DFT results

According to r2SCAN, the (100) surface plane of ZrMoSi (No. 62) (10.4 Å thick) has a mean nearest-neighbour distance of 2.578 angstrom, a distance between the top and bottom atomic planes of the slab of 9.383 angstrom and a smallest interatomic separation of 2.421 angstrom. At the PBEsol level, the (110) surface of Ag2GeS2Se (Cmc21) (18.0 Å film) shows a surface energy σ of 0.3 J/m^2. According to HSE12, Ag2HgGeO2Te2 (C2) has a m$_e$* of 0.12 m0. At the r2SCAN level, a S-on-Se substitution ($\mathrm{S_{Se}}$) (site 4 of 6) in BiSb$_3$Se$_6$ (No. 11) (1-in-24 replacement) shows an a-axis lattice constant of 11.90 angstrom, a b-axis lattice constant of 4.054 angstrom, a c of 12.64 angstrom, a mean dopant–nearest-neighbour distance of 2.449 angstrom and a relative change in volume per atom of -0.607 %. At the r2SCAN level, a Mg-on-Sn substitution ($\mathrm{Mg_{Sn}}$) in Ti$_2$Sn (No. 194) (1-in-12 replacement) (remark: doubtful) shows a substitution energy of 1.7 eV. According to HSE06, a neutral Ga-on-Al antisite defect ($\mathrm{Ga_{Al}}$) (next to 4 N) in Ga$_6$Al$_2$N$_5$As$_3$ (No. 1) (relative to the pure elements, supercell of 32 atoms) (remark: doubtful: it includes the strain energy of another functional's geometry) has a formation energy E$_f$ of 1.4 eV. At the HSE06 level, K2Li3AgV2O8 (P-4) shows a m$_e$* of 1.67 m0. According to HISS, the (11$\bar{2}$0) surface plane of CaAuAs (No. 186) (6.6 Å thick) has a calculated band-gap energy of 2.1 eV. At the r2SCAN level, a S-on-Se substitution ($\mathrm{S_{Se}}$) in NiCo$_2$Se$_4$ (No. 141) (1-in-16 replacement) shows a substitution energy of -0.3 eV. At the rMS-RPBEl level, In$_2$AlAs$_3$ (No. 20) (remark: doubtful: it includes the strain energy of another functional's geometry) shows an enthalpy of formation of -0.3 eV per atom. According to PBEsol+D3(BJ), Ga$_4$Al$_2$PSb$_3$As$_2$ (No. 1) (remark: doubtful: it includes the strain energy of another functional's geometry) has an alloy formation enthalpy from the R3 parent compounds Ga$_4$Al$_2$PAs$_5$ and Ga$_4$Al$_2$PSb$_5$ of 14.66 meV atom⁻¹. According to HISS, the (11$\bar{2}$0) surface plane of NbWSi$_2$C$_4$ (No. 156) (7.8 Å thick) has a calculated band-gap energy of 0.0 eV. According to WC, Cd substituting for Li in RbLiMoO4 (Cc) (1 in 4) (remark: doubtful: it includes the strain energy of another functional's geometry) has a substitution energy of 4.1 eV. At the PBEsol level, a neutral missing Co atom ($\mathrm{V_{Co}}$) (site 1 of 2) in FeCoNiB$_3$ (No. 6) (cell size N$_{atoms}$ = 48) (remark: doubtful) shows an average outward displacement of the defect's nearest neighbors of -0.029 angstrom and a maximum atomic displacement in the host lattice of 0.089 angstrom. According to TM, the (001) surface of Zr4Al (I4/m) (8.5 Å film) has a density of electronic states g(E) within roughly 0.2 eV on either side of the Fermi level of 1.262 states/eV per atom. According to MS2, the (110) surface plane of Pb$_3$Sn$_3$SeTe$_5$ (No. 10) (11.6 Å thick) has a calculated direct band gap of 0.281 eV. At the HSEsol level, the (100) surface of Y2Au2Pb (P42/mnm) (15.9 Å film) shows a density of electronic states g(E) within roughly 0.4 eV on either side of the Fermi level of 0.442 states/eV per atom. According to HSE06, the (010) surface of Li3Tl2Br5 (C2/m) (8.3 Å film) has an ionisation energy of 6.9 eV. According to r2SCAN, WRuNi$_2$Si$_5$ (No. 5) has an a-axis lattice constant of 5.547 angstrom, a b-axis lattice constant of 16.60 angstrom, a c of 3.887 angstrom, a theoretical density of 7.054 g/cm³, a mean nearest-neighbour distance of 2.367 angstrom and an average distance d$_{avg}$ from W to the 10 nearest atoms of 2.647 angstrom. According to HSE06, a neutral N-on-C antisite defect ($\mathrm{N_{C}}$) in CrNbCN (No. 160) (cell size N$_{atoms}$ = 28) has a density of electronic states g(E) within roughly 0.4 eV on either side of the Fermi level of 0.154 states/eV per atom, a spin polarization around the Fermi energy of -71.37 %, a net spin magnetic moment per cell of 13.06 Bohr magnetons and a maximum spin magnetic moment on a single atom of 2.453 Bohr magnetons. According to HSE12, the (10-10) surface of MgAg3Zn3 (P63/m) (13.0 Å film) has a vacuum work function of 4.5 eV. At the MS-B86bl level, the (10$\bar{1}$0) surface plane of Pd$_5$Zn (No. 189) (12.3 Å thick) (remark: doubtful: it includes the strain energy of another functional's geometry) shows a surface energy σ of 1.7 J/m^2. According to PBEsol, the (10$\bar{1}$0) surface plane of Ni$_3$Cu$_5$In$_4$ (No. 164) (3.7 Å thick) has a density of electronic states g(E) within roughly 0.2 eV on either side of the Fermi level of 0.397 states/eV per atom. According to N12, the (100) surface plane of TlHfSe$_2$Cl (No. 11) (8.2 Å thick) (remark: doubtful: it includes the strain energy of another functional's geometry) has a surface energy σ of 0.1 J/m^2.